Computed values

Calculations on layered hexagonal (held flat) AlN with In on 25% of the cation sites, with the dopants filling whole columns along c (stress-free, Al36In12N48 cell) with r²SCAN+rVV10 yield a CN_eff(Al) of 4.1, a mean bond distance of Al to its bonded neighbours of 1.950 angstrom, a CN_eff(In) of 4.9, a mean bond distance of In to its bonded neighbours of 2.153 angstrom, a CN_eff(N) of 4.1 and a mean bond distance of N to its bonded neighbours of 1.990 angstrom.
Calculations on Ni(CH2CHCH2)(CH2CHCH)* → Ni(CH2CHCH2)* + CH2CHCH* on Al/Ni-terminated NiAl(110) with harmonic transition-state theory on rev-vdW-DF2 (remark: this method missed its lab check on barriers; the saddle has no imaginary mode on a rigid slab) yield a log10(k1/s⁻¹), forward step, T = 200 °C of 6.5, a log10(k1/s⁻¹), forward step, T = 300 °C of 7.6, a log10(k1/s⁻¹), forward step, T = 400 °C of 8.4 and a log10(k_rev/s⁻¹) at 300 °C, per site at unit coverages of 8.6.
With PBEsol ΔSCF on r²SCAN+rVV10 geometries, we obtain for a Cl atom (bonded to Ge of the surface) of reacted SiHCl3 (split into Cl2HSi (on Ge) and Cl (on Ge)) on clean Ge(100)-p(2×2) with buckled dimers (coverage 0.78 per nm²) (remark: not checked against measurements; other products may be lower) a Cl 2p3/2 binding energy minus that of Cl bonded to Si in gaseous SiHCl3 of -3.48 eV.
With rev-vdW-DF2//r²SCAN+rVV10, we obtain for the reaction O-H* + RuO4 → O-RuO3(OH)* on methylated a-SiO2 (SiOCH model) with 2.8 Si-CH3 and 1.4 OH per nm² (1.45 nm² cell) (remark: r2SCAN+rVV10 missed its lab check on barriers; a lower, reacted state exists; one patch of a glass that a learned potential made; the slab may have a lower form) a barrier height measured from the adsorbed state of 1.31 eV.
Calculations on the As vacancy in indium arsenide (charge +3, no free-carrier scattering) with HSE06 (partly with r²SCAN force constants) + T-matrix and Boltzmann transport (remark: the same calculation in r2SCAN missed its lab check on dopants that give free carriers; the defect's scattering is probably a little low; a lower structure may have been missed; this charge state may not be the stable one) yield a critical defect concentration for a 10% drop in κL at 300 K of 2e+18 per cm³ and a critical defect concentration for a 50% drop in κL at 300 K of 3.3e+19 per cm³.
With ωB97M-V//ωB97X-D3(BJ), we obtain for the gas-phase dissociation RhHCl2⁻ → RhCl2 + H⁻ (remark: not checked against measurements) a reaction energy for dissociation at 0 K of 5.07 eV.
With r²SCAN+rVV10, we obtain for AlCl3 adsorbed on the clean β-Ga2O3(010) surface (coverage 0.73 per nm², intact) (remark: not checked against measurements; counts from the monomer, though the vapour can be largely dimers; the surface is metastable, as it has a lower form; at best metastable, as a reacted form is lower in r2SCAN+rVV10) an adsorption energy E_ads (negative = exothermic) of -3.64 eV.
Calculations on gaseous Ru(NH2)3⁺ (singlet, cation of: triamidoruthenium) with ωB97X-D3(BJ) (remark: a ground state's spin is unsure) yield a ZPVE of 2.173 eV.
With transition-state theory on HSE06-D3(BJ)//r²SCAN+rVV10, we obtain for the reaction [C6H5N]H* + Ru(EtCp)2 → [C6H5N]Ru(EtCp)* + EtCpH (Ru(EtCp)2 = bis(ethylcyclopentadienyl)ruthenium) at a full inhibitor layer of aniline (bound by aniline + OH* → C6H6N* + H2O; 2.7 per nm²) on amorphous TiO2 surface with an OH density of 4.1 nm⁻² (1.46 nm² cell, gas at 10 Pa) (remark: not checked against measurements; one patch of a glass that a learned potential made; the separated products may be too high; with estimated vibrations) an Arrhenius activation energy for desorption of the gaseous product at 250 °C of 0.75 eV and a decadic logarithm of the rate constant for release of the gaseous product from the surface in s⁻¹ at 250 °C of 11.0.
Calculations on an O–Ga defect pair (O_{i}–Ga_{Al}) in alpha-alumina (charge 0, C1 symmetry, atom: the defect's O, with 1 O and 2 Al as neighbours) with r²SCAN yield a highest single-atom vibrational wavenumber with all other atoms frozen of 763 1/cm, a middle principal Einstein frequency of the atom with the rest of the lattice held fixed of 541 1/cm and a lowest principal Einstein frequency of the atom with the rest of the lattice held fixed of 430 1/cm.
Calculations on monoclinic HfO2, space group P21/c, with La on 3.12% and Ta on 3.12% of cation sites (stress-free, one quasi-random Hf30LaTaO64 cell) with HSE (remark: not checked against measurements) yield an average high-frequency dielectric constant ε∞ of 4.29.
Calculations on the gas-phase dissociative electron attachment e⁻ + Si(iPr)Cl3 → Si(iPr)Cl2⁻ + Cl with ωB97M-V//ωB97X-D3(BJ) (remark: not checked against measurements) yield a thermodynamic threshold energy at 0 K of 2.55 eV.
Calculations on a free-standing (001) film of 6 cation layers cut from monoclinic (P21/c) HfO2 (at -3% biaxial strain, bare) with HSE06 on r²SCAN+rVV10 geometries (remark: not checked against measurements) yield a surface energy σ (mean of both faces, relative to the equally strained crystal) of 1.46 J/m², an energy relative to the unstrained bulk monoclinic (P21/c) phase of 463.0 meV per cation, a bulk energy difference ΔE (equally strained parent crystal minus unstrained monoclinic P21/c) of 87.7 meV per cation and a magnitude of the vacuum-level offset between the two faces of 0.00 eV.
With r²SCAN, we obtain for ruthenium impurity atoms dissolved in dimolybdenum carbide (Pbcn) (rich limits set by the pure elements or spontaneous vacancies, ignoring other compounds) (remark: this method missed its lab check; this route is in doubt) an activation energy for Mo-vacancy-mediated diffusion at equilibrium under Mo-rich conditions, referenced to the most stable site of 4.84 eV and an activation energy for Mo-vacancy-mediated diffusion at equilibrium under C-rich conditions, referenced to the most stable site of 4.59 eV.
With HISS, we obtain for F on O's site in amorphous In-Ga oxide (In:Ga = 1:1) (at an O site originally bonded to Ga at 1.84 Å, Ga at 1.85 Å, In at 2.18 Å, Fermi level at the conduction band minimum, against ½F2 and ½O2) (remark: a learned potential made the glass; not checked against measurements; one site in one model) an E_form, charge state +1 of 0.14 eV and an E_form, charge state -1 of 1.59 eV.
With LDA on r²SCAN geometries, we obtain for slip by 1/6[11-2] on the (111) plane in aluminum (Fm-3m) (under 3% compressive strain along the plane's normal, counting the work against that constant stress) (remark: not checked against measurements) an unstable stacking-fault energy, relaxed only along the normal of 224 mJ/m² and a generalised stacking fault energy at complete slip, with relaxation restricted to the normal direction of 161 mJ/m².
With LAK on r²SCAN geometries, we obtain for an O atom (bonded to 1 In, 1 Ga and 1 Zn at 1.85 to 2.09 Å) in amorphous InGaZnO4 of low density (4.75 g/cm³) (defect-free, quenched sample 6) (remark: such values missed their lab check; a learned potential made the glass; the sign means little, as η is near 1) an electric quadrupole coupling constant C_Q of the O-17 nucleus of -3.66 MHz.
Calculations on a gain peak (mostly the Si-H stretch of SiH bonded to Ge and two Si) in the infrared difference spectrum (after less before, reacting groups only, field normal to the surface, 20 cm-1 line width) of the step SiH4(g) → SiH3* + H* (at the two atoms of one dimer (bare Si and bare Si)) on clean Si0.75Ge0.25(001)-2×1 (2.4 nm² cell) with r²SCAN+rVV10 (remark: not checked against measurements; this method's intensities are noisy on Si and Ge, and weak ones by twofold or more; the product may have lower forms) yield an IR intensity gain per cell, expressed as a single line of equal peak height of 11 km/mol.
With optB88-vdW//rev-vdW-DF2, we obtain for NH3 on δ-Ni2Si(100), Ni-terminated, in the b < a < c axis setting (remark: the same calculation in rev-vdW-DF2 missed its lab check on binding energies) a harmonic free energy of adsorption at 10 Pa and 200 °C of -0.10 eV, a harmonic free energy of adsorption at 10 Pa and 300 °C of 0.12 eV and a harmonic free energy of adsorption at 10 Pa and 400 °C of 0.33 eV.
Calculations on an O atom (bonded to 2 In and 2 Ga at 1.89 to 2.36 Å) in amorphous oxide with a metal composition of In:Ga:Zn = 2:2:1 (defect-free, quenched sample 2) with r²SCAN (remark: such values missed their lab check; a learned potential made the glass; the sign means little, as η is near 1) yield an electric quadrupole coupling constant C_Q of the O-17 nucleus of 2.96 MHz and a ηQ of 0.91.
Calculations on AlH(N(CH3)2) on W(110) with r²SCAN+rVV10//rev-vdW-DF2 (remark: the same calculation in rev-vdW-DF2 missed its lab check) yield an E_form using solid Al and CH4, NH3 and H2 gases as references of -0.56 eV.
With r²SCAN with HSE06 band edges + a hydrogenic model with r²SCAN's band mass, we obtain for H substituting for O in rutile tin dioxide (in the growth that favours it most, with chemical potentials relative to the elements of -0.71 eV for H and -2.81 eV for O) (remark: not checked against measurements) a formation energy (charge 0, Fermi level at VBM) of 1.98 eV.
With r²SCAN, we obtain for an O vacancy holding one H (charge 0; as H on metal; the missing O was bonded to 3 Ga; nearest metals Ga at 1.9 Å, Ga at 1.9 Å, Ga at 2.0 Å, Ga at 3.6 Å and Zn at 3.7 Å) in amorphous Ga-Zn oxide (Ga:Zn = 5:1) (remark: not checked against measurements; a learned potential made the glass; this form is never the stable one in HSE06) an RMS field spread σB of the whole In, Ga and H EPR hyperfine pattern about its center of gravity of 69.3 mT, an rms EPR linewidth ΔB_rms (whole pattern, In, Ga and H hyperfine structure, top-contributing nucleus left out) of 48.6 mT and a spin PR (fraction of the ~170-atom supercell) of 0.041.
Calculations on a 4-atom Ru cluster on bare α-MoO3(010) (lowest form found, unreacted with the surface) with r²SCAN+rVV10 (remark: this method missed its lab check; an atom lies within the surface) yield an energy to remove one atom from the cluster as an isolated adatom of 0.98 eV.
Calculations on an O atom (bonded to 1 In, 1 Ga and 1 Zn; 3.07 Å from the defect) at an O vacancy holding one H (charge -1; as H on metal; the missing O was bonded to 1 In, 1 Ga and 2 Zn; nearest metals Ga at 1.9 Å, Zn at 2.0 Å, Zn at 2.3 Å, In at 2.9 Å and Zn at 3.5 Å) in amorphous In-Ga-Zn oxide (In:Ga:Zn = 1:3:6) with r²SCAN (remark: such values missed their lab check; a learned potential made the glass; it may ionize in a larger cell; metals trap two of the electrons, and in HSE06 such forms are almost never as stable as charge +1) yield an electric quadrupole coupling constant C_Q of the O-17 nucleus of 4.59 MHz and a ηQ of 0.61.
Calculations on the NH2⁺ + SiF2 + 2e⁻ fragmentation channel of gas-phase SiF2(NH2) under electron impact with CCSD(T)//ωB97X-D3(BJ) (remark: not checked against measurements) yield a thermodynamic threshold energy at 0 K of 13.65 eV.
Calculations on the reaction Mo(NMe2)4 → Mo(NMe2)3* + NMe2* (Mo(NMe2)4 = tetrakis(dimethylamido)molybdenum) on TiN(100) (clean surface) (1.16 nm² cell, gas at 10 Pa) with transition-state theory on rev-vdW-DF2//r²SCAN+rVV10 (remark: this method missed its lab check on sticking probabilities; a higher saddle may lie on the way; a structure isn't fully relaxed; crowded by its periodic images; the path was followed in a higher electronic state; with estimated vibrations) yield a log10 of the rate constant from the adsorbed state in s⁻¹ at 250 °C of 5.7.
With r²SCAN, we obtain for an O atom (bonded to 1 Ga and 3 Zn; 2.71 Å from the defect) at an O vacancy holding one H (charge -1; as H on metal; the missing O was bonded to 1 In, 1 Ga and 1 Zn; nearest metals Ga at 1.8 Å, Zn at 2.1 Å, In at 2.7 Å, In at 3.0 Å and Zn at 3.0 Å) in amorphous oxide with a metal composition of In:Ga:Zn = 5:1:6 (remark: such values missed their lab check; a learned potential made the glass; it may ionize in a larger cell; metals trap two of the electrons, and in HSE06 such forms are almost never as stable as charge +1; includes a lasting rearrangement of the glass) an electric quadrupole coupling constant C_Q of the O-17 nucleus of -3.23 MHz and a ηQ of 0.43.
Calculations on the band of the rock of CH3 bonded to N (mixed with the antisymmetric N-C stretch of CH3 bonded to N; the 2nd highest in wavenumber of 3 such; 10 modes per cell) at the reacting site after the step N-H* + Hf(NMe2)4 → N-Hf(NMe2)3* + HNMe2 on β-phase Si3N4 (0001) surface with areal densities of 6.0 NH2/nm² and 6.0 NH/nm² (1.5 nm² cell) with rev-vdW-DF2 (remark: not checked against measurements; the product may have lower forms) yield a per-cell infrared absorption intensity for light polarized normal to the surface of 9.2 km/mol.
Calculations on gaseous As2 (name: diarsenic) with B2GP-PLYP-D3(BJ)//ωB97X-D3(BJ) yield a vertical IP of 9.76 eV and an adiabatic ionisation potential (AIP) of 9.54 eV.
With r²SCAN+rVV10 with PBEsol's Born charges and ε∞, we obtain for Ruddlesden-Popper Sr2TiO4 with 1 K_Sr + 1 Ta_Ti in a supercell of 4 formula units (lowest arrangement found, stress-free, space group Pmm2, the ideal Ruddlesden-Popper cell's axes a ≤ b, single domain at 0 K and fixed strain) (remark: this method missed its lab check) a mean zero-frequency dielectric permittivity ε(0) of 59.1, an εa(0) of 80.4, a static dielectric constant along b of 80.4 and a static dielectric constant along c of 16.6.
With GGA-PBEsol, we obtain for a monovacancy next to vanadium on a lattice site in iridium (in the lowest form on its migration path) (remark: a rival form or path lies close; this method missed its lab check) a trace of the relaxation volume tensor of -6.7 Å³.